Computed values

## Mg6HgS7 (space group R-3m)
DFT (PBE) results
hole effective mass (harmonic mean over directions): 0.864 m0

## YScGaN3 (space group Imm2)
DFT (PBEsol) results
hole effective mass (harmonic mean over directions): 0.435 m0

## InAl5P6 (space group P3m1)
DFT (PBE) results
hole effective mass (harmonic mean over directions): 0.395 m0

## HfGeO4 (space group Cmmm)
revPBE results
hole effective mass (harmonic mean over directions): 1.748 m0

## SnGeSi2O8 (space group #71), under uniaxial strain of +2% in the [100] direction
LAK results
hole effective mass (harmonic mean over directions): 1.380 m0
strain energy per atom: 4.700 meV per atom
uniaxial stress (tension positive): 8.340 GPa

## LiAuI4 (space group #14), +1.5% biaxial (001) strain at constant perpendicular cell length
DFT (LDA) results
hole effective mass (harmonic mean over directions): 0.939 m0

## HZO (HfZrO4) (space group #88), biaxially strained by +2% in the (001) plane
DFT (r2SCAN) results
remark: doubtful
hole effective mass (harmonic mean over directions): 1.409 m0

## cubic potassium calcium chloride
optB88-vdW results
remark: doubtful
hole effective mass (harmonic mean over directions): 1.764 m0

## Ba2ZrSnO6 (space group #123)
revPBE results
hole effective mass (harmonic mean over directions): 1.481 m0

## K2TeBr6 (space group Fm-3m), at 2 GPa
GLLB-SC results
hole effective mass (harmonic mean over directions): 1.338 m0

## cubic cesium silver bismuth bromide
DFT (PBEsol) results
hole effective mass (harmonic mean over directions): 0.344 m0

## Mg2PbSe2S (space group #36)
DFT (PBEsol) results
remark: doubtful
hole effective mass (harmonic mean over directions): 1.179 m0

## ScInN2 (space group #156)
DFT (PBEsol) results
remark: doubtful
hole effective mass (harmonic mean over directions): 0.580 m0

## Ba2SrTi3O9 (space group #38)
DFT (PBE) results
hole effective mass (harmonic mean over directions): 1.137 m0

## GaAl2N3 (space group #156), +1% biaxial (0001) strain at constant perpendicular cell length
DFT (PBE) results
hole effective mass (harmonic mean over directions): 0.718 m0
strain energy per atom: 3.036 meV per atom
average in-plane stress (tensile positive): 4.535 GPa

## Al2SeS (space group #187)
PBE+D4 results
hole effective mass (harmonic mean over directions): 0.511 m0